Computed values

Task: estimate the r²SCAN+rVV10 result for P41212 SiO2(001) on C2/c LaNbO4(110).
Answer: W_sep 0.88 J/m^2 and interface dipole 2.30 eV

Task: estimate the HSE06 + SOC result for hole carriers in BiLuBa₂O₆ (space group R3̄, No. 148).
Answer: (S²σ/τ)_max at room temperature 47 ×10¹⁰ W/(m K² s), (S²σ/τ)_max at T = 600 K 78 ×10¹⁰ W/(m K² s) and (S²σ/τ)_max at T = 900 K 89 ×10¹⁰ W/(m K² s)

Q: What does HSE06 give for RuCaRa₂O₆ (space group Fm3̄m, No. 225)?
A: The computed Eg is 1.06 eV.

Q: What does r²SCAN + SOC give for Sn₂Mn₆ScGe₄ (space group P6/mmm, No. 191)?
A: The anisotropy constant K is -0.83 MJ/m³ and the E_MAE is -0.17 meV per magnetic atom.

Task: estimate the r2SCAN result for CaCoC2 (space group Amm2).
Answer: average QTAIM atomic volume of Ca 12.2 Å3, average QTAIM atomic volume of Co 13.8 Å3 and average QTAIM atomic volume of C 12.2 Å3

Task: estimate the r²SCAN + SOC result for orthorhombic potassium trifluoromanganate (space group Pnma, No. 62).
Answer: orbital magnetic moment of manganese with spins along the b axis 0.002 μB and mL(Mn) with spins along the c direction 0.002 μB

Task: estimate the r2SCAN result for Al₂PdIrSr (space group P4/nmm, No. 129).
Answer: Vzz at the Ir nucleus -11.2 ×10²¹ V/m² and (Vxx − Vyy)/Vzz at the Ir site 0.00

Q: What does r2SCAN give for Li4Pu3S8 (space group R-3m)?
A: The μ_0M_s is 0.41 T.

Q: What does r²SCAN + SOC give for IrMnGe₂ (space group Pmmn, No. 59)?
A: The anisotropy constant K is 8.68 MJ/m³, the E_MAE is 3.2 meV per magnetic atom, the magnetocrystalline anisotropy field μ₀H_A is 35 T, the magnetic hardness parameter √(K/(μ₀M_s²)) is 5.22 and the theoretical limit of the magnetic energy product (BH)_max is 79 kJ/m³.

Task: estimate the r2SCAN result for YbMgNi4 (space group F-43m).
Answer: Yb 5d projected DOS at the Fermi level (states/eV per Yb atom) 0.42, Yb 4f projected DOS at the Fermi level (states/eV per Yb atom) 3.26 and Ni 3d projected DOS at the Fermi level (states/eV per Ni atom) 0.87

Q: What does r2SCAN give for Au-197 Mossbauer data on AuPt₂PdSc₄ (space group R3̄m, No. 166)?
A: The gold quadrupole splitting Δ is -0.01 mm/s.

Q: What does r²SCAN with HSE06 band edges give for substitutional Gd on the Hg site in ordered Mg₀.₇₅Hg₀.₂₅O (space group Cmmm, No. 65) (remark: further charges may be stable; 4f levels left out)?
A: The ε(+/0) − Ev is 2.14 eV and the Ec − ε(+/0) is 0.01 eV.

Q: What does r²SCAN + SOC give for holes in TaPtS5 (space group Cmcm) (remark: The undoped crystal's own electrons and holes change the coefficient by 10 μV/K or more up to 10²⁰ per cm³ at 300 K, up to 10²¹ at 600 K and up to 10²¹ at 900 K, and the second set's often at heavier doping and lower temperature too. Those values hang on the overlap, and on giving electrons and holes the same relaxation time. r2SCAN can close a real gap. HSE06 gives these bands no gap)?
A: The Seebeck coefficient at 600 K and a carrier concentration of 1e+18 cm⁻³ is 6 μV K⁻¹, the Seebeck coefficient at 600 K and a carrier concentration of 1e+19 cm⁻³ is 6 μV K⁻¹ and the Seebeck coefficient at 600 K and a carrier concentration of 1e+20 cm⁻³ is 7 μV K⁻¹.

Task: estimate the r2SCAN result for LiMgAuS2 (space group Pccm).
Answer: Vzz at the Au nucleus -60.7 ×10²¹ V/m², (Vxx − Vyy)/Vzz at the Au site 0.33, magnitude of the Au quadrupole coupling constant 803 MHz and frequency of the uppermost Au NQR line 409 MHz

Task: estimate the r2SCAN result for SnZnCu₂Se₃S (space group Cm, No. 8).
Answer: rms vibrational amplitude of copper along a single axis at T = 0 K 0.054 Å, rms vibrational amplitude of zinc along a single axis at T = 0 K 0.049 Å, rms vibrational amplitude of tin along a single axis at T = 0 K 0.039 Å, rms vibrational amplitude of selenium along a single axis at T = 0 K 0.043 Å and rms vibrational amplitude of sulfur along a single axis at T = 0 K 0.051 Å

Task: estimate the r²SCAN+U result for NpHgTl₂I₆ (space group R3, No. 146).
Answer: Vzz at the Hg nucleus 0.39 ×10²¹ V/m², (Vxx − Vyy)/Vzz at the Hg site 0.00, magnitude of the Hg quadrupole coupling constant 3.65 MHz and frequency of the uppermost Hg NQR line 1.82 MHz

Q: What does r²SCAN + SOC give for Cu₂PtIr (space group R3̄m, No. 166)?
A: The mL(Ir) with spins along the c direction is 0.009 μB, the mL(Pt) with spins along the c direction is 0.008 μB and the iridium orbital moment m_orb for S ∥ a is 0.109 μB.

Q: What does r²SCAN+rVV10 give for NpNCl (space group R3̄m, No. 166)?
A: The magnitude of the Cl quadrupole coupling constant is 1.48 MHz and the frequency of the uppermost Cl NQR line is 0.742 MHz.

Q: What does r²SCAN + SOC give for Rh₂FeScSb₂ (space group Pmn2₁, No. 31)?
A: The anisotropy constant K is 0.43 MJ/m³, the E_MAE is 0.31 meV per magnetic atom, the magnetocrystalline anisotropy field μ₀H_A is 3.6 T, the magnetic hardness parameter √(K/(μ₀M_s²)) is 2.41 and the theoretical limit of the magnetic energy product (BH)_max is 19 kJ/m³.

Task: estimate the r²SCAN + SOC result for NiRh2Pt (space group P4mm).
Answer: mL(Pt) with spins along the c direction 0.053 μB, nickel orbital moment m_orb for S ∥ a 0.036 μB and platinum orbital moment m_orb for S ∥ a 0.061 μB

Task: estimate the HSE06 result for substitutional Ni on the Si site in amorphous SiNO (atomic ratio Si:N:O = 36.4:18.2:45.5) (avg. over sites) (remark: this method missed its lab check in oxides; a learned potential made the glass; HSE06 spreads holes too much in silica; only 1 of 6 sites gave a value).
Answer: E_vert(+1→0) referenced to the valence band maximum 0.62 eV and vertical charge transition level below the CBM, charge +1 to 0 4.70 eV

Q: What does r²SCAN+rVV10 give for UICl₃ (space group C2/m, No. 12)?
A: The total magnetic moment per atom is 0.00 μB per atom.

Task: estimate the r2SCAN result for a Fe₂B/ZnO(0001) Schottky junction.
Answer: interfacial energy per unit area (γ_int) 2.37 J/m^2

Task: estimate the r²SCAN + SOC result for La₃Si₃Cl₂ (space group C2/m, No. 12) (remark: The undoped crystal's own electrons and holes change the coefficient by 10 μV/K or more up to 10²¹ per cm³ at 300 K, up to 10²¹ at 600 K and up to 10²¹ at 900 K, and the second set's often at heavier doping and lower temperature too. Those values, of which some even have their sign reversed, hang on the overlap, and on giving electrons and holes the same relaxation time. r2SCAN can close a real gap. HSE06 gives these bands no gap).
Answer: σ2/τ (undoped, 600 K) 38 ×10¹⁸ per Ω m s